| Crystal | Space group | System | Theory | Remark | Result |
|---|---|---|---|---|---|
| Ni on Pd's site in free-standing monolayer PdS2 (pentagonal) | - | - | dielectric-dependent range-separated hybrid r²SCAN | such values missed their lab check | (0/-1) level relative to the valence band maximum 2.65 eV; (0/-1) level's depth below the conduction band minimum 0.11 eV; (0/-1) transition level referenced to vacuum -3.88 eV |
| orthorhombic tantalum(V) nitride | Cmcm | Zn_Ta, Wyckoff position 8f, coordinated by 6 N at 2.09 Å on average | HSE06 | - | (+1/0) level relative to the valence band maximum 1.15 eV; (+1/0) level's depth below the conduction band minimum 1.12 eV |
| wurtzite gallium nitride | P63mc | Sn_Ga-V_Ga associate, spin magnetic moments of 3 and 2 μB in charge states +1 and 0, respectively | HSE06 | the spin is unsure | (+1/0) level relative to the valence band maximum 0.89 eV; (+1/0) level's depth below the conduction band minimum 2.33 eV |
| Pb2ZrTiO6 | R3m | interstitial P | r²SCAN with HSE06 band edges | a lower state may be missing; the guest may have taken a host atom's site; the host's gap is unsure | (-1/-3) level relative to the valence band maximum 2.89 eV; (-1/-3) level's depth below the conduction band minimum 0.99 eV |